DFT results

Compound, Space group, Functional, Shear modulus G [GPa], Elastic modulus [GPa], Poisson ratio, Density ρ [g/cm3], Bulk modulus under hydrostatic loading [GPa], Universal anisotropy index A^U
MnNiAs4, P2/m, DFT-r2SCAN, 53.8, 132, 0.23, 6.65, 74.4, 2.2